DFT results

GaAlAs2 (R3m), (11-20) surface, 8.0 Å film
functional: BLYP
ionization potential (IP): 4.9 eV

hexagonal Gd2O3 (0001) (P-3m1), 17.3 Å film
functional: DFT-LDA
net spin moment: 2.8 Bohr magnetons per atom